First-principles data

PBEsol+SOC run on YVOSe2 (C2/m), pressurized to 2.5 GPa finished: N(E) within ~0.2 eV of EF = 0.742 states/eV per atom, largest local magnetic moment (spin contribution) = 1.868 Bohr magnetons, magnitude of the largest atomic orbital magnetic moment = 0.047 Bohr magnetons